DFT results

Ag26CuF27 (Fm-3m) was studied in HSE06, where its calculated bandgap energy equals 0.00 eV.
Within DD-RSH-CAM with spin-orbit coupling, Ag2SiSe3 (Cmc21) is found to have a calculated bandgap energy of 1.88 eV.
Within PBEsol, YTa3N6 (P21/m) is found to have a calculated bandgap energy of 0.43 eV.
In3AsSe3 (Cm) was studied in r2SCAN+rVV10, where its calculated bandgap energy equals 0.42 eV.
Within HSE06, Cs2Sn(NH2)6 (P-3) is found to have a calculated bandgap energy of 4.25 eV.
Ta3GaC2 (P63/mmc) (no spin) was studied in r2SCAN, where its calculated bandgap energy equals 0.00 eV.
Mn4FeGe (Cmmm) was studied in r2SCAN, where its calculated bandgap energy equals 0.00 eV.
Within HSE06, monazite-type neodymium orthoarsenate (remark: 4f levels left out) is found to have a calculated bandgap energy of 6.23 eV.
Within r2SCANh, LiNiSnO4 (Imma) is found to have a calculated bandgap energy of 1.50 eV.
CsK(ClO4)2 (R-3m) was studied in DD-RSH-CAM with spin-orbit coupling, where its calculated bandgap energy equals 11.54 eV.
La3N2Cl3 (Cmcm) was studied in HSE06, where its calculated bandgap energy equals 2.98 eV.
Within an optimally tuned hybrid with spin-orbit coupling, Cu2ZrSe3 (C2/m) is found to have a calculated bandgap energy of 1.18 eV.